Computed values

Formula, Space group, Case, Theory, Remark, Result
Ca2PtO4, Pbam, "substitutional N on the O site (next to 2 Pt), substituted fraction x = 1/16", r2SCAN, -, net spin moment of the cell 1 μB; largest spin moment on one atom 0.546 μB
Ag3Cu2Al3, R3m, -, r2SCAN, -, volume 15.3 Å³ per atom
YPd6Sb4, P-6m2, "substitutional Bi on the Sb site (6-fold site), substituted fraction x = 1/12", PET-MAD-S 1.6 (machine-learned potential), -, substitution energy 0.67 eV
CsLiPbSe2, C2/m, -, PBEsol, without LO-TO splitting, top optical phonon 334 cm⁻¹
Cs2IrOCl5 (001) surface, Cmcm, d_slab = 12.9 Å, PBEsol, -, net moment 0.22 μB per atom
CoFeNiO4, Imma, "neutral Ni monovacancy, calculated in a cell of 28 atoms", r2SCAN, -, net spin moment of the cell 24 μB; largest spin moment on one atom 3.749 μB
Si3As4, P-43m, "neutral Si monovacancy, As-rich case, periodic cell with 28 atoms", PBEsol, -, defect formation energy 0.99 eV
Ta3W3B4, Cm, "substitutional N on the B site (site 1 of 3), substituted fraction x = 1/12", r2SCAN, -, lattice constant a 8.621 Å; lattice constant b 8.576 Å; lattice constant c 3.243 Å; mean distance from the doped site to its nearest neighbour 2.074 Å; change in volume per atom 0.104 %
MgPdNiO4, Imma, "substitutional Ir on the Pd site, substituted fraction x = 1/4", HSE06, doubtful, net spin moment of the cell 7 μB; largest spin moment on one atom 1.691 μB
Nb2Mo3Se10, -, "substitutional W on the Nb site (site 2 of 2) in a sheet, substituted fraction x = 1/4", PBEsol, -, work function 5.40 eV
BaYTeSeH, Pmmm, -, HSE06, -, density 4.983 g/cm³; mean distance to the nearest neighbour 2.732 Å; mean distance from Se to its 2 nearest neighbours 2.797 Å; mean distance from Te to its 2 nearest neighbours 2.969 Å
NaAlSnPbO6, R3, -, LDA, -, calculated band gap 0.88 eV